Calculated properties

[HSE06@PBE] GaInO₃ (R3̄), (0001) slab, 18.8 Å slab: ionization potential = 7.5 eV
[AM05] MgI₂, ultrathin sheet: ionization potential = 6.4 eV